Calculated properties

Compound & Symmetry & Method & Remark & Formation enthalpy [eV/atom] \\
\hline
Y$_{2}$PdMn$_{3}$Ga$_{4}$ & P$\bar{4}$m2 & AM05 & doubtful: it includes the strain energy of another functional's geometry & -0.28 \\